| Crystal | Symmetry | Case | Theory | Remark | Ionization potential (IP) [eV] | experiment |
|---|---|---|---|---|---|---|
| cubic GeTe(100) surface | - | 12.0 Å slab | PBEsol | doubtful: the cells may differ in a second way, such as a distortion that only some of them made, so their differences needn't come from the stated change | 4.21 | - |
| low cristobalite (SiO2) | - | (001) surface plane, 5.3 Å slab | PBE+D3(BJ) | - | 7.72 | SiO2 (amorphous): ionisation energy = 9.4 eV |
| BiSbSeTe2 | No. 160 | two-dimensional crystal, 1-layer | LDA | doubtful | 5.40 | - |
| CdSnO3(001) surface | No. 12 | 21.1 Å slab | PBEsol | - | 6.98 | - |